DFT results

Ag3Au3In5Pd3Sn (R3, No. 146)
functional: DFT-r2SCAN
density of states within about 0.4 eV of the Fermi level: 0.354 states/eV per atom

Si2Sn3 (Imma, No. 74), neutral vacant Si site (Va_Si) (site 2 of 2), 30-atom cell
functional: MS-B86bl
density of states within about 0.4 eV of the Fermi level: 0.270 states/eV per atom

Bi3In3S8 (R-3m, No. 166), Pb-on-In substitution (Pb_In) (6-fold site), 1 in 6
functional: DFT-r2SCAN
density of states within about 0.4 eV of the Fermi level: 0.194 states/eV per atom

Fe2CoGa (P4/mmm), Pd substituting for Co, 1 in 8
functional: BEEF-vdW
density of states within about 0.4 eV of the Fermi level: 0.745 states/eV per atom
spin polarisation near the Fermi level: -63.40 %
net spin moment of the cell: 47.52 μB
largest spin moment on one atom: 2.473 μB